When the vacancy-Nb pair (V_O–Nb_Hf) in monoclinic HfO2 (charge -2, spin 1/2, on the O site with 4 Hf at a mean 2.20 Å, about C1 symmetry, nucleus: Hf with 6 O at 2.07 to 2.26 Å, 3.14 Å from the atom with the most spin) is calculated with r2SCAN on HSE06 geometries, the integrated spin magnetization in the atom's Voronoi volume is 0.007 electrons.
We ran r2SCAN on HSE06 geometries on As on Si's site next to Sc on Si's site in 4H-SiC (space group P63mc) (4H polytype, charge +1, spin 1/2, on the hexagonal site of Si and the quasi-cubic site of Si, about Cs symmetry, nucleus: C with 4 Si at 1.87 to 1.90 Å, 2.79 Å from the atom with the most spin, mean of 2 alike) and found that its integrated spin magnetization in the atom's Voronoi volume is 0.068 electrons.